{"formula": "Sc₂Ni₃P₄", "sg": "P-4m2", "xc": "r²SCAN", "formation energy per atom [eV/atom]": -1.0}
{"formula": "NdCo₉Ga₄", "sg": "I4/mcm", "xc": "r²SCAN", "formation energy per atom [eV/atom]": -0.2}
{"formula": "MnFe₆Co₅", "sg": "Cmmm", "xc": "r²SCAN", "formation energy per atom [eV/atom]": -0.1}
{"formula": "Ag₂HgGeSe₄", "sg": "P1", "xc": "r2SCAN+rVV10", "formation energy per atom [eV/atom]": -0.2}
{"formula": "anti-Ruddlesden–Popper Ca₄Bi₂O", "xc": "r²SCAN", "formation energy per atom [eV/atom]": -1.7}
{"formula": "Cr₇(PO₄)₆", "sg": "P-1", "xc": "HSE06", "formation energy per atom [eV/atom]": -2.3}
{"formula": "CsB₆", "sg": "Pm-3m", "xc": "r²SCAN", "formation energy per atom [eV/atom]": 0.1}
{"formula": "YBi₃O₆", "sg": "R-3", "xc": "r²SCAN", "formation energy per atom [eV/atom]": -1.9}
{"formula": "Sn₂Te₃", "sg": "R-3m", "xc": "rev-vdW-DF2", "formation energy per atom [eV/atom]": -0.2}
{"formula": "HgGa₄P₄Se", "sg": "R3m", "xc": "r²SCAN", "formation energy per atom [eV/atom]": -0.4}
{"formula": "CaAuSb", "sg": "P6₃mc", "xc": "r²SCAN", "formation energy per atom [eV/atom]": -0.9}
{"formula": "Nb4FeP", "sg": "I422", "xc": "r²SCAN", "formation energy per atom [eV/atom]": -0.5}
{"formula": "SrNi₂Ge", "sg": "P6₃/mmc", "xc": "r²SCAN", "formation energy per atom [eV/atom]": -0.4}
{"formula": "Cu₄ZrSe₄", "sg": "P-43m", "xc": "r²SCAN", "formation energy per atom [eV/atom]": -0.6}
{"formula": "In₂S₃ (diindium trisulfide)", "sg": "R-3c", "lab value": "In2S3 (SOL-A): formation enthalpy -85 kcal/mol (298 K)", "xc": "HSE06", "formation energy per atom [eV/atom]": -0.6}
{"formula": "MnFe₂Al₃", "sg": "P4/mmm", "xc": "GGA-PBEsol", "formation energy per atom [eV/atom]": -0.3}